Calculated properties

Au5 Ca4 Y1 (space group P4/mmm) / DFT-r2SCAN / ρλ figure of merit along the worst transport axis: 13.1 ×10⁻¹⁶ Ω m²
YAuAl4Si2 (space group R-3m) / DFT-r2SCAN / ρλ figure of merit along the worst transport axis: 93.0 ×10⁻¹⁶ Ω m²
Al5 Mo1 (space group P6_322) / DFT-r2SCAN / ρλ figure of merit along the worst transport axis: 28.1 ×10⁻¹⁶ Ω m²
Nb4 Ta4 Ti1 (space group I4/mmm) / DFT-r2SCAN / ρλ figure of merit along the worst transport axis: 9.92 ×10⁻¹⁶ Ω m²
Cu1 Ga2 Sr3 (space group Pnma) / DFT-r2SCAN / ρλ figure of merit along the worst transport axis: 89.0 ×10⁻¹⁶ Ω m²
Sb1 Sc6 Sn2 (space group P-62m) / DFT-r2SCAN / ρλ figure of merit along the worst transport axis: 41.6 ×10⁻¹⁶ Ω m² / degree of transport spin polarisation: 8 %
As1 N2 Pu4 Sb2 (space group C2/m) / DFT-r2SCAN / ρλ figure of merit along the worst transport axis: 498 ×10⁻¹⁶ Ω m²
Bi2 Ga1 La1 (space group P6/mmm) / r2SCAN+rVV10 / ρλ figure of merit along the worst transport axis: 50.6 ×10⁻¹⁶ Ω m²
ordered CaNi2Sn0.5Si0.5 (space group P-3m1) / DFT-r2SCAN / ρλ figure of merit along the worst transport axis: 36.8 ×10⁻¹⁶ Ω m²
La2PdSn3 (space group Pmm2) / DFT-r2SCAN / ρλ figure of merit along the worst transport axis: 52.8 ×10⁻¹⁶ Ω m²
Al4 Cu1 Rh1 Sr2 (space group Amm2) / DFT-r2SCAN / ρλ figure of merit along the worst transport axis: 23.6 ×10⁻¹⁶ Ω m²
Mn5Al (space group C2/m) / DFT-r2SCAN / ρλ figure of merit along the worst transport axis: 29.7 ×10⁻¹⁶ Ω m²
Gd1 Pt4 Sn2 Y1 (space group P-6m2) / DFT-r2SCAN / ρλ figure of merit along the worst transport axis: 29.2 ×10⁻¹⁶ Ω m²
Ca4PdPt (space group P4/mmm) / DFT-r2SCAN / ρλ figure of merit along the worst transport axis: 39.1 ×10⁻¹⁶ Ω m²
Ge1 Ta2 (space group Pnma) / DFT-r2SCAN / ρλ figure of merit along the worst transport axis: 32.4 ×10⁻¹⁶ Ω m²
Au1 Ba2 Bi4 Pd3 (space group P-4m2) / r2SCAN+rVV10 / ρλ figure of merit along the worst transport axis: 36.8 ×10⁻¹⁶ Ω m²
K2TlCeS4 (space group P2/m) / r2SCAN+rVV10 / ρλ figure of merit along the worst transport axis: 396 ×10⁻¹⁶ Ω m² / degree of transport spin polarisation: -21 %
La4Cu3Ge (space group Pmm2) / DFT-r2SCAN / ρλ figure of merit along the worst transport axis: 126 ×10⁻¹⁶ Ω m²
Ba4Sr3Zn (space group P4/mmm) / DFT-r2SCAN / ρλ figure of merit along the worst transport axis: 184 ×10⁻¹⁶ Ω m² / degree of transport spin polarisation: 29 %
Au1 Y3 Zn2 (space group P4/mmm) / DFT-r2SCAN / ρλ figure of merit along the worst transport axis: 19.2 ×10⁻¹⁶ Ω m²
ordered Hf0.5Ti0.5Ag2 (space group P4/mmm) / DFT-r2SCAN / ρλ figure of merit along the worst transport axis: 48.2 ×10⁻¹⁶ Ω m² / degree of transport spin polarisation: 14 %
Cu1 In1 La2 (space group P4/mmm) / DFT-r2SCAN / ρλ figure of merit along the worst transport axis: 17.1 ×10⁻¹⁶ Ω m² / degree of transport spin polarisation: -16 %
Nb3 Ti2 Zn3 (space group Pmmm) / DFT-r2SCAN / ρλ figure of merit along the worst transport axis: 26.3 ×10⁻¹⁶ Ω m²
Fe1 Pt6 Zr1 (space group P4/mmm) / DFT-r2SCAN / ρλ figure of merit along the worst transport axis: 23.2 ×10⁻¹⁶ Ω m²
Ga3 Sc4 Zn1 (space group R-3m) / DFT-r2SCAN / ρλ figure of merit along the worst transport axis: 23.4 ×10⁻¹⁶ Ω m²
Pt8 Ta1 Zn2 (space group C2/m) / DFT-r2SCAN / ρλ figure of merit along the worst transport axis: 21.1 ×10⁻¹⁶ Ω m²
Bi2 Pd7 Se2 (space group C2/m) / DFT-r2SCAN / ρλ figure of merit along the worst transport axis: 27.2 ×10⁻¹⁶ Ω m²
ZrTi2Pd4As4 (space group Pm) / DFT-r2SCAN / ρλ figure of merit along the worst transport axis: 220 ×10⁻¹⁶ Ω m²
Cu2 Ir1 Sc6 (space group Immm) / DFT-r2SCAN / ρλ figure of merit along the worst transport axis: 42.3 ×10⁻¹⁶ Ω m²
YPtP (space group P63/mmc) / DFT-r2SCAN / ρλ figure of merit along the worst transport axis: 24.0 ×10⁻¹⁶ Ω m²
FeRhAl2 (space group P4/mmm) / DFT-r2SCAN / ρλ figure of merit along the worst transport axis: 33.9 ×10⁻¹⁶ Ω m²
Al2 Pd4 Sc1 Y1 (space group P-6m2) / DFT-r2SCAN / ρλ figure of merit along the worst transport axis: 19.2 ×10⁻¹⁶ Ω m²